Calculated properties

Compound; Symmetry; Case; Functional; Remark; Result
the reaction AlH(CH3)2* → Al(CH3)2* + H* on Al-terminated θ-CuAl2(001) precovered with 6.8 CH3 per nm²; -; 1.46 nm² cell; harmonic transition-state theory on RPBE//rev-vdW-DF2; "the surface itself rearranges; the layer rearranges into a higher form than its reference, and a lower one may exist; the barrier may be too high, as the path starts above the reactants' lowest state"; common logarithm of the rate constant of the back reaction in s⁻¹ per site, at 300 °C and unit coverages 8.5
amorphous mixed oxide of indium, gallium and zinc in the atomic proportions 1:2:1; -; "O atom (bonded to 3 Ga; 1.70 Å from the defect) at interstitial H (charge -1; as a hydroxyl; nearest metals Ga at 2.5 Å, Ga at 2.6 Å, Ga at 2.6 Å, Ga at 2.6 Å and In at 2.6 Å)"; r2SCAN; "not checked against measurements; a learned potential made the glass; metals trap two of the electrons, and in HSE06 such forms are almost never as stable as charge +1; without the cell's charged background, about 0.2 eV higher per unit of positive charge; with the core hole its sign may differ"; "initial-state O 1s binding energy relative to the average for oxygen in the defect-free film -0.13 eV; initial-state O 1s core-level shift (CLS) from the same atom's binding energy in the pristine structure 0.17 eV"
unsupported 5-cation-layer ZrO2 (111) slab cleaved from the monoclinic P21/c phase; -; biaxial strain ε = -1.5%, bare surfaces; one-shot HSE06 on r2SCAN+rVV10 orbitals and geometries; "not checked against measurements; the k-mesh can miss a band edge"; E_vac − E_CBM(bulk) averaged over both faces 2.63 eV
supported W_5 cluster on bare c-TaN(100) with a distorted substrate; -; most stable configuration found, no reaction with the surface; PBEsol; "the same calculation in r2SCAN+rVV10 missed its lab check; rests on an intact structure that is metastable against reacting with the surface; a soft, vacancy-free slab, unlike the real crystal"; "per-atom dissociation energy of the supported cluster into isolated adatoms 1.99 eV; energy cost of splitting off one atom as an isolated adatom 2.58 eV; energy per atom relative to the bulk metal 2.08 eV; per-atom atomization energy of the supported cluster, to free atoms and the bare surface 7.07 eV; E_3 + E_2 − EN (adsorbed clusters, N the total number of atoms) 3.59 eV"
the aqueous conversion of [PbCl(H2O)3]⁺ (distorted seesaw, singlet) to [PbCl(H2O)2]⁺ (trigonal pyramidal, singlet); -; balanced by liquid water; ωB97M-V/SMD//B3LYP-D4 with no outer waters; not checked against measurements; ΔG° at 25 °C -1.5 kJ mol⁻¹
F-43m GaAs containing 6.9×10²⁰ cm⁻³ of Zn_Ga defects (3.12% of Ga sites); -; neutral dopants in a periodic supercell, undoped r2SCAN lattice parameters, without SOC; r2SCAN; the same calculation in HSE06 missed its lab check; calculated doping-induced band gap change between the host-like band edges -0.014 eV
orthorhombic molybdenum hemicarbide (Mo2C); Pbcn; W in solid solution, rich conditions defined by equilibrium with the elemental solids or by vacancy formation energies falling to zero, other intermetallic or compound phases disregarded; RPBE on r2SCAN geometries; "not checked against measurements; this route is in doubt"; "equilibrium activation energy for diffusion by the interstitial mechanism, relative to its most stable site (Mo-rich limit) 6.78 eV; equilibrium activation energy for diffusion by the interstitial mechanism, relative to its most stable site (C-rich limit) 7.06 eV"
monoclinic hafnium(IV) oxide; -; F_O-F_O complex, 0 charge state, on the oxygen site with 3 hafnium neighbors between 2.04 and 2.14 Å; r2SCAN; such values missed their lab check; "initial-state O 1s core-level binding-energy shift relative to the perfect crystal (single atom 2.4 Å from the defect center, lower value of the 2 inequivalent sites at that distance) 0.10 eV; initial-state O 1s core-level binding energy shift relative to the pristine crystal for an atom 2.4 Å from the defect center (higher value of 2 inequivalent site types at that distance) 0.23 eV; ΔEB(O 1s) w.r.t. perfect bulk (initial-state approx., 1 atom, 2.7 Å from defect center) -0.05 eV; ΔEB(O 1s) w.r.t. perfect bulk (initial-state approx., 1 atom, 3.0 Å from defect center) 0.05 eV; initial-state O 1s core-level binding-energy shift relative to the perfect crystal (single atom 3.2 Å from the defect center, lower value of the 2 inequivalent sites at that distance) -0.10 eV; initial-state O 1s core-level binding energy shift relative to the pristine crystal for an atom 3.2 Å from the defect center (higher value of 2 inequivalent site types at that distance) 0.27 eV"